- Hf1 S2 Se2 Te2 W2 in #156: r2SCAN+D3(BJ) formation energy -0.64 eV per atom
- Pb1 Se1 Sn1 Te1 in #119: DFT-PBEsol volume 30.0 Å³ per atom
- Mn-Sn compound Mn3Sn in #194, P = 4 GPa: MACE-MPA-0 (machine-learned potential) volume 13.4 Å³ per atom
- C16H8N2 in #2, P = 3 GPa: PET-OMat-S+D3(BJ) (machine-learned potential) (remark: without LO-TO splitting) highest zone-center phonon frequency 3180 cm⁻¹
- titanium vanadium sulfide (TiV2S6) in #162: PET-OMat-S (machine-learned potential) (remark: doubtful: it includes the strain energy of another functional's geometry) formation energy -0.98 eV per atom
- C10H10Cl2HgN6O2 in #2, P = 6 GPa: r2SCAN+D3(BJ) hole mass (harmonic mean over directions) 1.356 m_e
- calcium ruthenium gold oxide (Ca2RuAu3O6) in #12: MACE-MPA-0 (machine-learned potential) volume 15.2 Å³ per atom
- SeOF2 in Pca21: HSE06+BSE binding energy of the lowest direct exciton 2.081 eV, energy of the lowest bright exciton 3.579 eV, refractive index at 589 nm with excitons 1.751
- Ta-Mn-Ru compound Ta4MnRu in #59: PET-OMat-S (machine-learned potential) shear modulus (Hill average) 86.83 GPa, Young's modulus (Hill average) 231.0 GPa, Poisson's ratio (Hill average) 0.330, longitudinal speed of sound in a polycrystal 4.770 km/s, transverse speed of sound in a polycrystal 2.403 km/s, elastic Debye temperature 317.1 K
- potassium indium fluoride (KInF3) in #146: DFT-PBEsol volume 18.7 Å³ per atom
- Ga1 O2 Sb1 Se1 in #99: DFT-HSE06 calculated smallest direct gap 2.651 eV, median energy of the optical transitions 5.628 eV
- C1 Li1 N1 in #9, P = 0.5 GPa: DFT-HSE06 bulk modulus 28 GPa
- RuRhAl4 in Cmmm: PET-OMat-S (machine-learned potential) formation energy -0.69 eV per atom
- titanium cadmium iodide (Ti2CdI4) in #12, -0.8% (001) biaxial strain: SOGGA volume 30.6 Å³ per atom
- lutetium aluminum oxide (Lu3AlO6) in #36, +2.4% (100) biaxial strain: PET-OMAD-S (machine-learned potential) volume 12.8 Å³ per atom
- Al1 B1 N2 in #25, P = 4 GPa: revTPSS (remark: doubtful) mean electron effective mass 0.46 electron masses